HfZr2NiCu2Al3 (space group #38) was studied in DFT (r2SCAN), where its Vzz at the Hf nucleus equals -17.2 ×10²¹ V/m², its ηQ(Hf) equals 0.40, its absolute value of eQV_zz/h at the hafnium nucleus equals 1401 MHz, its highest nuclear quadrupole resonance frequency of hafnium equals 295 MHz, its Vzz at the Zr nucleus equals -7.10 ×10²¹ V/m² and its ηQ(Zr) equals 0.61. Within DFT (r2SCAN), LaIr2Al2 (space group #129) is found to have a G of 45.7 GPa, a Young's modulus E of 124 GPa, a Poisson ratio of 0.35, a ρ of 10.2 g/cm3, a hydrostatic bulk modulus of 139 GPa and an A^U of 0.11. Mn2O(BO3) (space group #14) was studied in r²SCAN+U, where its manganese 3d occupation number per atom equals 5.0, its occupied Mn 3d band centre relative to the VBM equals -3.19 eV, its boron 2p occupation number per atom equals 1.0, its occupied B 2p band centre relative to the VBM equals -6.03 eV, its oxygen 2p occupation number per atom equals 5.1 and its occupied O 2p band centre relative to the VBM equals -4.35 eV. BaCaPdZn (space group #160) was studied in r²SCAN+rVV10, where its Vzz at the Zn nucleus equals 7.57 ×10²¹ V/m², its ηQ(Zn) equals 0.00, its absolute value of eQV_zz/h at the zinc nucleus equals 22.3 MHz and its highest nuclear quadrupole resonance frequency of zinc equals 6.70 MHz. Within DFT (r2SCAN), Sr2(CN2)Cl2 (space group C2/m) is found to have a Vzz at the N nucleus of 1.33 ×10²¹ V/m², a ηQ(N) of 0.02, an absolute value of eQV_zz/h at the nitrogen nucleus of 0.659 MHz, a highest nuclear quadrupole resonance frequency of nitrogen of 0.497 MHz, a Vzz at the Cl nucleus of 0.87 ×10²¹ V/m² and a ηQ(Cl) of 0.26. Within DFT (r2SCAN), Al5O3N3 (space group Pmm2) is found to have a ratio of bulk modulus to shear modulus of 1.89, a longitudinal sound velocity vL of 8.70 km/s, a transverse sound velocity of 4.84 km/s, a mean sound velocity vm of 5.39 km/s, a θ_Debye of 716 K and a κL,min of 2.0 W m-1 K-1. Within DFT (r2SCAN), BaMgAg4Zn2 (space group #166) is found to have a Vzz at the Ba nucleus of -10.2 ×10²¹ V/m², a ηQ(Ba) of 0.00, an absolute value of eQV_zz/h at the barium nucleus of 57.9 MHz, a highest nuclear quadrupole resonance frequency of barium of 29.0 MHz, a Vzz at the Mg nucleus of 0.05 ×10²¹ V/m² and a ηQ(Mg) of 0.00. Within DFT (r2SCAN), the 151Eu Mössbauer spectrum of EuIrSn2 (space group Cmcm) is found to have a Eu Mössbauer isomer shift with respect to EuF3 of -8.8 mm/s, an eQV_zz(Eu) of -17.76 mm/s, a Vzz at the Eu nucleus of -14.1 ×10²¹ V/m² and a ηQ(Eu) of 0.77. YPd4Au2 (space group I4/mmm) was studied in DFT (r2SCAN), where its perceptual lightness L* equals 78, its CIELAB red-green coordinate a* equals 2, its yellowness (b*) equals 4 and its colour coordinate C* (CIELAB) equals 4. Ca6Mg2O (space group #225) was studied in DFT (r2SCAN), where its reflectivity for light of wavelength 450 nm equals 59 %, its reflectivity for light of wavelength 550 nm equals 63 %, its reflectivity for light of wavelength 633 nm equals 60 % and its reflectivity for light of wavelength 650 nm equals 61 %. CaAg6Ga2 (space group #123) was studied in DFT (r2SCAN), where its reflectivity for light of wavelength 450 nm equals 66 %, its reflectivity for light of wavelength 550 nm equals 76 %, its reflectivity for light of wavelength 633 nm equals 79 % and its reflectivity for light of wavelength 650 nm equals 79 %. NbVO4 (space group #5) was studied in r²SCAN+U, where its density of states effective mass for electrons equals 1.2 m0, its effective conduction band density of states (300 K) equals 3.1e+19 cm^-3, its spacing of the two lowest conduction bands in the spin channel of the CBM equals 0.81 eV, its energy distance to the bottom of the conduction band of opposite spin equals 0.03 eV, its effective mass of a hole (m*h) equals 1.2 m0 and its effective hole mass for density of states calculations equals 0.95 m0. NaCaTmF6 (space group P3) was studied in hybrid DFT (HSE06) (remark: 4f levels left out), where its calculated direct gap Eg^dir equals 9.94 eV. Within r²SCAN+rVV10, Fe2VSe4 (space group #8) is found to have a DOS(EF) of 0.48 per eV per atom. Within DFT (r2SCAN), ScHf2NiIr2Al3 (space group #38) is found to have a K0 of 160 GPa. BiU3N4 (space group #123) was studied in DFT (r2SCAN), where its uranium 5f occupation number per atom equals 2.7, its occupied U 5f band center relative to the Fermi level equals -1.70 eV, its nitrogen 2p occupation number per atom equals 3.6 and its occupied N 2p band center relative to the Fermi level equals -3.76 eV.